First-principles data

Crystal, Space group, expt., Theory, Remark, Energy of formation [eV/atom]
NbPt7, Fm-3m, -, DFT-HSE06, doubtful: it includes the strain energy of another functional's geometry, -0.4
indium titanium fluoride (In₂TiF₆), #164, -, TM, doubtful: it includes the strain energy of another functional's geometry, -2.7
TiTaWCo, F-43m, -, DFT-r2SCAN, -, -0.1
PbMg₂As₂O₈, #148, -, DFT-r2SCAN, -, -2.0
Mg₃Hg₃Se₄Te₂, #156, -, DFT-r2SCAN, -, -0.8
Hf3Ni4, I4/mmm, -, DFT-PBEsol, -, -0.3
Ag2CaBr4, C2/m, -, DFT-r2SCAN, -, -1.3
hafnium tantalum titanium nitride (Hf₃Ta₂TiN₆), #156, -, MACE-MPA-0 (machine-learned potential), -, -1.5
iron molybdenum oxide (FeMoO₄), #63, FeMoO4 (phase not stated): formation enthalpy = -257.1 kcal/mol, DFT-PBEsol, -, -1.7
Sr2AlNbO6, Fm-3m, -, DFT-HSE06, -, -3.2
intermetallic Mg₄Pd₃Zn, #166, -, rMS-RPBEl, doubtful: it includes the strain energy of another functional's geometry, -0.6
strontium palladium germanide (SrPdGe₃), #107, -, DFT-r2SCAN, -, -0.6
sodium scandium oxide (NaScO₂), #166, -, DFT-r2SCAN, -, -2.8
Pt2AgCuAl6, P3m1, -, DFT-r2SCAN, -, -0.6
KZrTe2, R3m, -, PET-OMat-S (machine-learned potential), -, -1.0
Sc₈AsP₃Sb₄, #139, -, DFT-PBEsol, -, -1.1